Calculated properties

Task: estimate the hybrid DFT (HSE06) result for Sr3SbBO3 [No. 194].
Answer: calculated least direct gap 3.02 eV, calculated band gap with spin-orbit coupling 2.76 eV and calculated least direct gap with spin-orbit coupling 2.90 eV

Task: estimate the hybrid DFT (HSE06) result for Tb3NS3 [No. 62] (remark: 4f levels left out).
Answer: calculated least direct gap 2.22 eV

Q: What does hybrid DFT (HSE06) give for Ba6Co6O16F [Cm]?
A: The calculated least direct gap is 2.00 eV.

Q: What does DFT (r2SCAN) give for PbMnPa2O8 [No. 65]?
A: The calculated least direct gap is 0.47 eV and the calculated band gap with spin-orbit coupling is 0.12 eV.

Task: estimate the hybrid DFT (HSE06) result for K3La2CeS6 [No. 12].
Answer: calculated least direct gap 3.03 eV

Task: estimate the hybrid DFT (HSE06) result for EuAgMo2O8 [No. 82].
Answer: calculated least direct gap 1.96 eV

Task: estimate the hybrid DFT (HSE06) result for Mg4MnSe5 [No. 82].
Answer: calculated least direct gap 3.35 eV

Task: estimate the hybrid DFT (HSE06) result for strontium thioaluminate [No. 66].
Answer: calculated least direct gap 5.02 eV and calculated band gap with spin-orbit coupling 5.00 eV